We ran B1WC on AgAlSiTe4 (I-4) and found that its computed bandgap is 1.85 eV. We ran HSE06+D3 on SnGeS$_{2}$Se$_{2}$ (Cm) (+2% biaxial strain in the (100) plane, other dimensions held) and found that its computed bandgap is 1.29 eV. When Rb$_{2}$LiAuH$_{6}$ (I4/mmm) (+1% uniaxial strain along [100]) is calculated with TASK, the computed bandgap is 3.73 eV. When KNaTa2O6 (Amm2) (+3% biaxial strain in the (100) plane) is calculated with HSE06@PBE, the computed bandgap is 4.36 eV. We ran HSE12s on SrPdCuZn (R3m) and found that its computed bandgap is 0.00 eV. We ran DFT (r2SCAN) on CoPd4In3 (P2/m) (+1.6% biaxial strain in the (001) plane) and found that its computed bandgap is 0.00 eV. When Ti2Au2C (R-3m) is calculated with hybrid DFT (HSE06), the computed bandgap is 0.00 eV. We ran rVV10 on TiMo$_{2}$Se$_{2}$Te$_{4}$ (P3m1) and found that its computed bandgap is 0.00 eV. We ran SCAN on RbCoF3 (P4/mmm) (remark: doubtful: the run may have ended in a false, metastable or unconverged electronic or spin state) and found that its computed bandgap is 0.00 eV. We ran PBEsol+DMFT on Ti$_{2}$Ag$_{3}$ (I4/mmm) (at 5 GPa) and found that its computed bandgap is 0.00 eV. When Au$_{8}$In$_{2}$SnPbSb$_{4}$ (Cmmm) (+3% shear strain between [100] and [010]) is calculated with DFT (r2SCAN), the computed bandgap is 0.00 eV. When Nb$_{2}$Co$_{7}$ (C2/m) (-0.8% biaxial strain in the (100) plane) is calculated with DFT (r2SCAN), the computed bandgap is 0.00 eV. We ran hybrid DFT (HSE06) on Li2MnSiSe4 (I-42m) (+0.75% biaxial strain in the (001) plane) and found that its computed bandgap is 3.02 eV. When K$_{3}$LuH$_{2}$F$_{4}$ (C2/m) (on the lattice of K3ScH2F4) is calculated with hybrid DFT (HSE06), the computed bandgap is 5.70 eV. When ZnRhF$_{6}$ (P$\bar{3}$) is calculated with DFT (LDA), the computed bandgap is 0.00 eV. When Ti2TaC (P63/mmc) (at 10 GPa) is calculated with AM05, the computed bandgap is 0.00 eV.